Calculated properties

When the (0001) surface plane of MnCo₂ in P-3m1 (11.9 Å film) is calculated with PBE (remark: doubtful), the E_vac − EF is 4.53 eV.

Measurements on Te (hexagonal, P3121) find a work function of 4.95 eV. When the (0001) surface of trigonal Te in P3121 (8.0 Å film) is calculated with HSE03, the E_vac − EF is 5.09 eV.

When a (001) film of NiSi (about 14 Å thick) is calculated with LDA, the E_vac − EF is 4.48 eV.

We ran LDA on the (010) surface plane of Hf₂ZrTi₂N₅ in Imm2 (6.6 Å film) and found that its E_vac − EF is 2.61 eV.

When a (110) film of WGeSi (about 9 Å thick, with V for the outermost Ge) is calculated with PBEsol, the E_vac − EF is 4.95 eV.

We ran PBE on the (001) surface of Sc5N4P in I4/m (7.1 Å film) and found that its E_vac − EF is 3.85 eV.

We ran r2SCAN on the (100) surface plane of PdZnAl₄ in I422 (6.2 Å film) and found that its E_vac − EF is 4.53 eV.

Measurements on TaSi2 (P6222) find a work function of 4.71 eV (298 K). When the (0001) surface plane of C40 TaSi₂ (8.7 Å film) is calculated with r2SCAN+rVV10, the E_vac − EF is 4.23 eV.

We ran PBE on the (100) surface plane of D022 NbPd₃ in I4/mmm (3.9 Å film) and found that its E_vac − EF is 4.86 eV.

We ran r2SCAN on the (100) surface plane of Pd₂GeSi in Pmn2₁ (7.0 Å film) and found that its E_vac − EF is 4.61 eV.

Measurements on GaSb (F-43m) find a work function of 4 eV (single crystal, (100) face, p-type). When the (100) surface plane of GaSb in I-4m2 (16.3 Å film) is calculated with PBEsol, the E_vac − EF is 4.27 eV.

When the (11-20) surface plane of WMoN₂ in P3m1 (4.4 Å film) is calculated with LDA, the E_vac − EF is 3.76 eV.

We ran LDA on the (010) surface plane of InGaSb₂ in Cm (8.6 Å film) and found that its E_vac − EF is 4.49 eV.

We ran PBEsol on the (010) surface plane of Mn₂PAs in Pmc2₁ (17.7 Å film) and found that its E_vac − EF is 3.77 eV.

We ran optB88-vdW on the (0001) surface plane of FeCo₂ in P-3m1 (12.3 Å film) and found that its E_vac − EF is 5.22 eV.

Experimentally, CoSi (P213) has a work function of 4.87 eV (polycrystal). When the (110) surface of CsCl-type CoSi in Pm-3m (11.7 Å film) is calculated with PBE, the E_vac − EF is 4.84 eV.

When the (10-10) surface of Sc2Al in P63/mmc (8.4 Å film) is calculated with PBEsol, the E_vac − EF is 3.68 eV.

When a sheet of TiSnS2Se2 in Pm (4 layers) is calculated with PBE+D3(BJ) (remark: doubtful), the E_vac − EF is 5.92 eV.

We ran PBE on the (100) surface plane of PdAg₃ in I4/mmm (8.2 Å film) and found that its E_vac − EF is 4.48 eV.

We ran PBEsol on the (110) surface plane of γ-TiAl in P4/mmm (14.0 Å film) and found that its E_vac − EF is 4.10 eV.

We ran PBE on a (010) film of IrNiSi₂ (about 12 Å thick (on the ordered crystal's own axes), with Co for the outermost Ir) and found that its E_vac − EF is 4.39 eV.

When the (11-20) surface plane of TaWC in P3m1 (6.1 Å film) is calculated with r2SCAN+rVV10, the E_vac − EF is 4.07 eV.

When the (11-20) surface plane of TaNbC₂ in P-6m2 (9.1 Å film) is calculated with PBE, the E_vac − EF is 3.90 eV.

As measured, Mn (bcc) has a work function of 4.1 eV. We ran LDA on the (001) surface plane of Mn in P4₁32 (5.9 Å film) (remark: doubtful) and found that its E_vac − EF is 4.70 eV.